DFT results

Formula & Case & Method & Remark & Vacuum level (VL) shift due to the adsorbate, referenced to the adsorbate-free surface [eV] \\
\hline
hydroxyl-terminated hexagonal La2O3(0001) with a surface OH density of 10.0 nm⁻² & intact adsorbed MeOH, θ = 0.83 nm⁻² & r²SCAN on r²SCAN+rVV10 geometries & one of several forms of this termination; the surface is metastable, as it has a lower form; a bond of the surface opens & 0.06 \\